Calculated properties

chalcopyrite cadmium germanium arsenide (I-42d) was studied in PET-MAD-S 1.6+D3(BJ) (machine-learned potential), where its shear modulus (VRH average) equals 29.58 GPa, its modulus of elasticity (Hill average) equals 76.85 GPa, its second-order elastic constant C11 equals 93.98 GPa, its second-order elastic constant C12 equals 52.28 GPa, its second-order elastic constant C13 equals 50.80 GPa and its second-order elastic constant C33 equals 80.29 GPa. As measured, CdGeAs2 (I-42d) has a shear modulus of 28 GPa, a Young's modulus of 74 GPa, a C11 of 98 GPa (single crystal), a C12 of 60.5 GPa (single crystal), a C13 of 59.6 GPa (single crystal) and a C33 of 86.6 GPa (single crystal).

Within GFN1-xTB (tight binding), Ga5AlP3As3 (Pm) is found to have a shear modulus (VRH average) of 33.14 GPa, a modulus of elasticity (Hill average) of 84.54 GPa, a Hill-averaged Poisson ratio of 0.276, an empirically estimated Vickers hardness of 5.004 GPa, an aggregate compressional wave velocity V_P of 5.048 km/s and a polycrystalline shear wave velocity of 2.810 km/s.

Within MACE-MPA-0 (machine-learned potential), CoPtAl2 (P2_1) is found to have a shear modulus (VRH average) of 84.27 GPa, a modulus of elasticity (Hill average) of 217.2 GPa, a Hill-averaged Poisson ratio of 0.289, an aggregate compressional wave velocity V_P of 5.471 km/s, a polycrystalline shear wave velocity of 2.981 km/s and an elastic Debye temperature θ_D of 415.9 K.

ordered In0.5Ga0.5P0.5As0.5 (Pmm2) was studied in DFT (r2SCAN), where its shear modulus (VRH average) equals 39.62 GPa, its modulus of elasticity (Hill average) equals 100.0 GPa, its Hill-averaged Poisson ratio equals 0.262, its aggregate compressional wave velocity V_P equals 4.963 km/s, its polycrystalline shear wave velocity equals 2.818 km/s and its elastic Debye temperature θ_D equals 322.6 K.